DFT results

Q: What does HSE06 + SOC give for SrLaCuTe₂S (space group Cmcm, orthorhombic)?
A: The intrinsic carrier conc. (T = 600 K) is 9.9e+14 per cm³ and the intrinsic carrier conc. (T = 900 K) is 6.6e+16 per cm³.

Task: estimate the HSE06 + SOC result for Ag₄HgGe₂S₇ (space group Cc, monoclinic).
Answer: intrinsic carrier conc. (T = 900 K) 2.8e+15 per cm³

Q: What does HSE06 + SOC give for ZnIn₃AsTe₄ (space group P1, triclinic)?
A: The intrinsic carrier conc. (T = 600 K) is 9.2e+13 per cm³ and the intrinsic carrier conc. (T = 900 K) is 9.8e+15 per cm³.

Q: What does HSE06 + SOC give for In₅S₅Br (space group Pmn2₁, orthorhombic)?
A: The intrinsic carrier conc. (T = 900 K) is 2.1e+15 per cm³.

Q: What does HSE06 + SOC give for TeSe₃O (space group P1, triclinic)?
A: The intrinsic carrier conc. (T = 900 K) is 2.3e+15 per cm³.

Q: What does r2SCAN + SOC give for IrGa₂ (space group Cmcm, orthorhombic) (remark: The undoped crystal's own electrons and holes change the coefficient by 10 μV/K or more up to 10²¹ per cm³ at 300 K, up to 10²¹ at 600 K and up to 10²¹ at 900 K, and the second set's often at heavier doping and lower temperature too. Those values hang on the overlap, and on giving electrons and holes the same relaxation time. HSE06 gives these bands no gap)?
A: The intrinsic carrier conc. (T = 300 K) is 6.9e+21 per cm³, the intrinsic carrier conc. (T = 600 K) is 6.9e+21 per cm³ and the intrinsic carrier conc. (T = 900 K) is 6.9e+21 per cm³.

Q: What does r2SCAN + SOC give for Th₂Re₂Si₂C (space group C2/m, monoclinic) (remark: The undoped crystal's own electrons and holes change the coefficient by 10 μV/K or more up to 10²¹ per cm³ at 300 K, up to 10²¹ at 600 K and up to 10²¹ at 900 K, and the second set's often at heavier doping and lower temperature too. Those values, of which some even have their sign reversed, hang on the overlap, and on giving electrons and holes the same relaxation time. r2SCAN can close a real gap. HSE06 gives these bands no gap)?
A: The intrinsic carrier conc. (T = 300 K) is 5e+20 per cm³, the intrinsic carrier conc. (T = 600 K) is 6.7e+20 per cm³ and the intrinsic carrier conc. (T = 900 K) is 9e+20 per cm³.

Task: estimate the r2SCAN + SOC result for cubic sodium antimonide (remark: The undoped crystal's own electrons and holes change the coefficient by 10 μV/K or more up to 10¹⁸ per cm³ at 900 K, and the second set's often at heavier doping and lower temperature too. Those values hang on the gap, and on giving electrons and holes the same relaxation time. r2SCAN usually makes a gap too narrow. HSE06 gives these bands a gap of 0.96 eV).
Answer: intrinsic carrier conc. (T = 600 K) 3.3e+15 per cm³ and intrinsic carrier conc. (T = 900 K) 1.9e+17 per cm³

Q: What does DFT-HSE06 give for SmCdGa (space group P-62m, hexagonal)?
A: The intrinsic carrier conc. (T = 300 K) is 3e+20 per cm³, the intrinsic carrier conc. (T = 600 K) is 3.4e+20 per cm³ and the intrinsic carrier conc. (T = 900 K) is 4.1e+20 per cm³.

Task: estimate the r2SCAN + SOC result for Cu₂HgSiSe₂S₂ (space group C2, monoclinic) (remark: The undoped crystal's own electrons and holes change the coefficient by 10 μV/K or more up to 10¹⁸ per cm³ at 600 K and up to 10¹⁹ at 900 K, and the second set's often at heavier doping and lower temperature too. Those values, of which some even have their sign reversed, hang on the gap, and on giving electrons and holes the same relaxation time. r2SCAN usually makes a gap too narrow. HSE06 gives these bands a gap of 1.19 eV).
Answer: intrinsic carrier conc. (T = 300 K) 1.2e+15 per cm³, intrinsic carrier conc. (T = 600 K) 3.5e+17 per cm³ and intrinsic carrier conc. (T = 900 K) 3.5e+18 per cm³

Task: estimate the r2SCAN + SOC result for 2H-molybdenum diselenide (remark: The undoped crystal's own electrons and holes change the coefficient by 10 μV/K or more up to 10¹⁸ per cm³ at 900 K, and the second set's often at heavier doping and lower temperature too. Those values hang on the gap, and on giving electrons and holes the same relaxation time. r2SCAN usually makes a gap too narrow. HSE06 gives these bands a gap of 1.37 eV).
Answer: intrinsic carrier conc. (T = 600 K) 8.5e+15 per cm³ and intrinsic carrier conc. (T = 900 K) 4.3e+17 per cm³

Q: What does r2SCAN + SOC give for Sr₅As₂P₆ (space group C2/m, monoclinic) (remark: The undoped crystal's own electrons and holes change the coefficient by 10 μV/K or more up to 10¹⁸ per cm³ at 900 K, and the second set's often at heavier doping and lower temperature too. Those values hang on the gap, and on giving electrons and holes the same relaxation time. r2SCAN usually makes a gap too narrow. HSE06 gives these bands a gap of 1.70 eV)?
A: The intrinsic carrier conc. (T = 900 K) is 6.4e+16 per cm³.

Q: What does HSE06 + SOC give for LaPdAs (space group P6₃/mmc, hexagonal)?
A: The intrinsic carrier conc. (T = 300 K) is 1.4e+20 per cm³, the intrinsic carrier conc. (T = 600 K) is 1.8e+20 per cm³ and the intrinsic carrier conc. (T = 900 K) is 2.5e+20 per cm³.

Task: estimate the HSE06 + SOC result for Cu2HgSiTeS3 (space group Cm).
Answer: intrinsic carrier conc. (T = 900 K) 4.1e+16 per cm³

Task: estimate the r2SCAN + SOC result for As₂TeSe₂ (space group R3m, rhombohedral) (remark: The undoped crystal's own electrons and holes change the coefficient by 10 μV/K or more up to 10¹⁸ per cm³ at 600 K and up to 10¹⁹ at 900 K, and the second set's often at heavier doping and lower temperature too. Those values, of which some even have their sign reversed, hang on the gap, and on giving electrons and holes the same relaxation time. r2SCAN usually makes a gap too narrow. HSE06 gives these bands a gap of 0.69 eV).
Answer: intrinsic carrier conc. (T = 300 K) 7.5e+14 per cm³, intrinsic carrier conc. (T = 600 K) 4.2e+17 per cm³ and intrinsic carrier conc. (T = 900 K) 5.2e+18 per cm³

Q: What does r2SCAN + SOC give for Cu2P7 (space group C2/m) (remark: The undoped crystal's own electrons and holes change the coefficient by 10 μV/K or more up to 10¹⁸ per cm³ at 900 K, and the second set's often at heavier doping and lower temperature too. Those values hang on the gap, and on giving electrons and holes the same relaxation time. r2SCAN usually makes a gap too narrow. HSE06 gives these bands a gap of 1.29 eV)?
A: The intrinsic carrier conc. (T = 600 K) is 2.8e+16 per cm³ and the intrinsic carrier conc. (T = 900 K) is 8.2e+17 per cm³.

Q: What does HSE06 + SOC give for Sr₂ZnAs₂ (space group Cmc2₁, orthorhombic)?
A: The intrinsic carrier conc. (T = 600 K) is 2.4e+14 per cm³ and the intrinsic carrier conc. (T = 900 K) is 2.2e+16 per cm³.

Q: What does r2SCAN + SOC give for In₂AsP (space group P-4m2, tetragonal) (remark: The undoped crystal's own electrons and holes change the coefficient by 10 μV/K or more up to 10¹⁸ per cm³ at 600 K and up to 10¹⁹ at 900 K, and the second set's often at heavier doping and lower temperature too. Those values hang on the gap, and on giving electrons and holes the same relaxation time. r2SCAN usually makes a gap too narrow. HSE06 gives these bands a gap of 0.81 eV)?
A: The intrinsic carrier conc. (T = 300 K) is 7e+13 per cm³, the intrinsic carrier conc. (T = 600 K) is 4e+16 per cm³ and the intrinsic carrier conc. (T = 900 K) is 4.6e+17 per cm³.

Q: What does r2SCAN + SOC give for Pd₂P₂O₇ (palladium pyrophosphate) (space group C2/c, monoclinic) (remark: The undoped crystal's own electrons and holes change the coefficient by 10 μV/K or more up to 10¹⁹ per cm³ at 900 K, and the second set's often at heavier doping and lower temperature too. Those values, of which some even have their sign reversed, hang on the gap, and on giving electrons and holes the same relaxation time. r2SCAN usually makes a gap too narrow. HSE06 gives these bands a gap of 2.85 eV; The holes are so heavy that they may hop rather than move in bands, which the calculation assumes)?
A: The intrinsic carrier conc. (T = 600 K) is 1.9e+16 per cm³ and the intrinsic carrier conc. (T = 900 K) is 1.4e+18 per cm³.

Q: What does r2SCAN + SOC give for Rb₄OBr₂ (space group I4/mmm, tetragonal) (remark: The undoped crystal's own electrons and holes change the coefficient by 10 μV/K or more up to 10¹⁹ per cm³ at 900 K, and the second set's often at heavier doping and lower temperature too. Those values hang on the gap, and on giving electrons and holes the same relaxation time. r2SCAN usually makes a gap too narrow. HSE06 gives these bands a gap of 1.71 eV)?
A: The intrinsic carrier conc. (T = 600 K) is 1.7e+16 per cm³ and the intrinsic carrier conc. (T = 900 K) is 5.7e+17 per cm³.

Q: What does HSE06 + SOC give for skutterudite rhodium triarsenide?
A: The intrinsic carrier conc. (T = 300 K) is 7.9e+17 per cm³, the intrinsic carrier conc. (T = 600 K) is 5.3e+18 per cm³ and the intrinsic carrier conc. (T = 900 K) is 1.5e+19 per cm³.

Q: What does r2SCAN + SOC give for Ag2MgSnSe4 (space group I-4) (remark: The undoped crystal's own electrons and holes change the coefficient by 10 μV/K or more up to 10¹⁹ per cm³ at 900 K, and the second set's often at heavier doping and lower temperature too. Those values hang on the gap, and on giving electrons and holes the same relaxation time. r2SCAN usually makes a gap too narrow. HSE06 gives these bands a gap of 1.27 eV)?
A: The intrinsic carrier conc. (T = 600 K) is 1.4e+16 per cm³ and the intrinsic carrier conc. (T = 900 K) is 3.8e+17 per cm³.

Task: estimate the r2SCAN + SOC result for AgInP2Se6 (space group P-31c) (remark: The undoped crystal's own electrons and holes change the coefficient by 10 μV/K or more up to 10¹⁹ per cm³ at 900 K, and the second set's often at heavier doping and lower temperature too. Those values hang on the gap, and on giving electrons and holes the same relaxation time. r2SCAN usually makes a gap too narrow. HSE06 gives these bands a gap of 1.42 eV).
Answer: intrinsic carrier conc. (T = 600 K) 8.5e+15 per cm³ and intrinsic carrier conc. (T = 900 K) 3.5e+17 per cm³

Task: estimate the HSE06 + SOC result for Cu₂MoSe₄ (space group I-42m, tetragonal).
Answer: intrinsic carrier conc. (T = 900 K) 2.7e+16 per cm³